When a Zn atom (bonded to 2 O of the surface) of the adsorbed product of the step O-H* + O-ZnEt* → (O)2Zn* + C2H6 (earlier: ZnEt2 binds at O-H and loses Et as C2H6) on a-InGaZnO4 with OH coverage of 6.9 nm⁻² (adsorbed at an areal density of 0.86/nm²) is calculated with r2SCAN ΔSCF on r2SCAN+rVV10 geometries (remark: its lab check passed, but had no case like this; one small patch, and a learned potential made the glass; the surface is metastable, as it has a lower form; the product may have lower forms), the Zn 2p3/2 BE shift from the substrate signal is 1.82 eV, the initial-state Zn 2p3/2 chemical shift referenced to the substrate signal is 1.75 eV and the final-state component of the Zn 2p3/2 CLS (referenced to the substrate line) is 0.07 eV.